Computed values

trigonal Np(HPO3)2 (space group P-3m1, No. 164), 237Np Mössbauer resonance
functional: r²SCAN+rVV10
Np Mössbauer isomer shift with respect to NpAl2: -8 mm/s

rhombohedral Li3NpCl8 (space group R-3m, No. 166), 237Np Mössbauer resonance
functional: r²SCAN+rVV10
Np Mössbauer isomer shift with respect to NpAl2: -26 mm/s

YAgNpS4 (space group Imma), 237Np Mössbauer spectrum
functional: r²SCAN+rVV10
Np Mössbauer isomer shift with respect to NpAl2: -3 mm/s